First-principles data

beta-Si3N4, N_Si, charge -3, atom: N with 2 N at 1.48 to 1.62 Å and 1 Si at 1.89 Å, part of the defect by r²SCAN → QTAIM atomic charge of N in the ground state -0.58 e